Simulation summary

We ran DD-PBE0 on HSE06 geometries on the Hf_La–V_La complex in A-type La2O3 (charge -1, spin 1/2, about C1 symmetry, nucleus: La with 8 O at 2.38 to 2.89 Å, 2.79 Å from the atom with the most spin) (remark: this charge is never the stable one; not fully relaxed; the isotropic part lacks core polarization) and found that its isotropic hyperfine constant a_iso of ¹³⁹La is -17.5 MHz and its anisotropic HF constant b of ¹³⁹La (defined by A∥ = a + 2b) is -1.26 MHz.